First-principles data

cesium lithium samarium bromide (Cs2LiSmBr6) (#225) / hybrid DFT (HSE06) (remark: 4f levels left out) / calculated smallest valence-to-conduction band separation at the same k-point: 5.19 eV